InBN2 in R3m (at 8 GPa) was studied in DFT (PBE), where its ΔV/V_0 equals -4.553 %.
hcp Y (at 3 GPa) was studied in DFT (PBEsol), where its ΔV/V_0 equals -6.372 %.